First-principles data

[LAK on r2SCAN geometries] InGaZnO4 (R3m) with [W_Ga] = 7.7×10²⁰ cm⁻³ (6.25% of all Ga sites), Ga and Zn each in their own layers, supercell of neutral dopants, lattice constants from undoped r2SCAN, 3m dopant site, SOC not included (remark: not checked against measurements; another form is close in energy, and other methods may prefer it): W contribution to the conduction band minimum = 0.8 %, minority-spin CBM minus majority-spin CBM = 0.020 eV